Computed values

With HSE06 hybrid DFT, we obtain for AuZnAgSiTe4 (space group No. 82) a calculated band-gap energy of 0.98 eV. Calculations on Sc2C3 (space group I-43d) with r2SCAN meta-GGA yield a hyperbolic bandwidth of 0.00 eV, a CIELAB chroma C*_ab of 10, a CIE 1976 lightness (L*) of 78, a CIE a* of 2, a color coordinate b* of 10 and a smallest principal plasma frequency ħω_p of 1.50 eV. Calculations on Ga2MgN2 (space group No. 156) with r2SCAN meta-GGA yield a mass density of 5.00 g cm⁻³, an E_compound − E_competing phases of 112 meV per atom and an atomisation energy per atom of 3.94 eV atom⁻¹. With r2SCAN meta-GGA, we obtain for Al2BeO4 (space group No. 227) a mass density of 3.71 g cm⁻³, an E_compound − E_competing phases of 54 meV per atom and an atomisation energy per atom of 6.37 eV atom⁻¹. When Al2BeO4 (chrysoberyl, Pnma) is measured, the density is 3.71 g/cm³ (single crystal, specific gravity). Calculations on ZrNH (space group No. 216) with HSE06 hybrid DFT (remark: or more) yield a minimum vertical separation between the two highest valence bands near the VBM (HSE06) of 3.00 eV. With r²SCAN+rVV10, we obtain for Dy3CsSe5 (space group No. 62) a formation enthalpy of -2.12 eV atom⁻¹. Calculations on TiBi8F6 (space group No. 129) with r2SCAN meta-GGA yield a mass density of 7.64 g cm⁻³, an E_compound − E_competing phases of 57 meV per atom and an atomisation energy per atom of 3.51 eV atom⁻¹. Calculations on IrZr (space group No. 63) with r2SCAN meta-GGA yield a mass density of 12.86 g cm⁻³, an E_compound − E_competing phases of -124 meV per atom, an atomisation energy per atom of 7.38 eV atom⁻¹ and a N(E_F) of 0.33 per eV per atom. With r2SCAN meta-GGA, we obtain for PaC (space group No. 194) a mass density of 12.53 g cm⁻³, an E_compound − E_competing phases of 50 meV per atom, an atomisation energy per atom of 7.52 eV atom⁻¹ and a N(E_F) of 0.71 per eV per atom. Calculations on BaZnSnS4 (space group Ama2) with TASK yield a calculated band-gap energy of 3.25 eV. As measured, BaZnSnS4 (orthorhombic, Fdd2) has a band gap of 3.25 eV. Calculations on Cu2AsO4 (space group No. 2) with r²SCAN+U yield a formation enthalpy of -1.07 eV atom⁻¹. Calculations on Mg2W3O8 (space group P63mc) with r2SCAN meta-GGA yield an elastic shear modulus of 86 GPa and a modulus of elasticity of 223 GPa. With Boltzmann equation in PET-MAD, on a structure that the potential relaxed and DFT didn't, we obtain for AlPtV (space group No. 216) (temperature: 300) a direction-averaged lattice thermal conductivity at 300 K from the phonon BTE with a machine-learning interatomic potential of 25.26 W/mK, a lattice thermal conductivity along the most conductive direction at 300 K from the Boltzmann transport equation with a machine-learned potential of 25.26 W/mK, a Boltzmann-transport lattice thermal conductivity κ_l along the poorest-conducting direction at 300 K from a machine-learned force field of 25.26 W/mK, a highest-to-lowest directional ratio of lattice thermal conductivity κ_l at 300 K obtained by solving the BTE with a machine learning potential (MLP) of 1.00, a MLIP-BTE average κ_lat at 300 K with no isotope scattering of 25.36 W/mK and an average fractional linewidth Γ/ω at T = 300 K from the phonon BTE with an ML potential of 0.77 %. Calculations on WSrSiN4 (space group No. 1) with r2SCAN meta-GGA yield a bulk modulus of 87 GPa. Calculations on Al9Zr10C16 (space group No. 194) with r2SCAN meta-GGA yield a mass density of 5.22 g cm⁻³, an E_compound − E_competing phases of 0 meV per atom, an atomisation energy per atom of 6.74 eV atom⁻¹ and a N(E_F) of 0.08 per eV per atom. Calculations on Ta6Ba3Si4O26 (space group No. 189) with r²SCAN with the gap of HSE06, with independent particles yield an optical constant k of the film at 193 nm of 0.84 and a film refractive index at 193 nm of 2.34.